Computed values

[PBEsol+DMFT at 600 K with a fixed double counting, paramagnetic] ScTi₄Co₃Pd₁₂ [R3m], double counting: fixed, bands: pbesol, kelvin: 600: DMFT-calculated electronic gap of the paramagnet = 0.0 eV, ratio of the DMFT effective mass to the band mass = 1.80, Sommerfeld constant per formula unit calculated within DMFT = 83.7 mJ/(mol K²), maximum single-axis long-lived local moment of the paramagnetic phase from DMFT = 0.72 Bohr magnetons, largest DMFT instantaneous on-site magnetic moment (z component) = 1.62 Bohr magnetons
[r2SCAN] TiIn₂Sn [Pmma]: theoretical density = 7.20 g/cm3, formation energy with respect to competing phases = 36 meV per atom, cohesion energy = 3.36 eV/atom, electronic density of states at the Fermi level N(E_F) = 0.44 per eV per atom